Calculated properties

Calculations on TiCu in #187 with EAM (force field) (remark: doubtful: it relaxed to a cell whose proportions differ from the given one's by over 8%) yield a frequency of the lowest Γ-point optical mode (negative values denote imaginary frequencies) of 116.9 cm^-1.

Calculations on TiNbRu₄Al₂ in #166 with SevenNet-l3i5 (machine-learned potential) yield a frequency of the lowest Γ-point optical mode (negative values denote imaginary frequencies) of 82.75 cm^-1.

With PET-OMat-S (machine-learned potential), we obtain for Co₂Ni₃ in #71 a frequency of the lowest Γ-point optical mode (negative values denote imaginary frequencies) of 123.0 cm^-1.

Calculations on CoCu₂ in #164 with GGA-PBEsol yield a frequency of the lowest Γ-point optical mode (negative values denote imaginary frequencies) of 106.9 cm^-1.

Calculations on Ge2BiSbTe5 in Cm with MACE-MPA-0 (machine-learned potential) yield a frequency of the lowest Γ-point optical mode (negative values denote imaginary frequencies) of -73.70 cm^-1.

With PET-MAD-S 1.6 (machine-learned potential), we obtain for Cd2HgSeTe2 in P3m1 a frequency of the lowest Γ-point optical mode (negative values denote imaginary frequencies) of 15.84 cm^-1.

Calculations on HfWN₂ in #187 with GGA-PBE yield a frequency of the lowest Γ-point optical mode (negative values denote imaginary frequencies) of 122.3 cm^-1.

Calculations on AuCuSn₂ in #164 with PET-OMat-S (machine-learned potential) yield a frequency of the lowest Γ-point optical mode (negative values denote imaginary frequencies) of 64.01 cm^-1.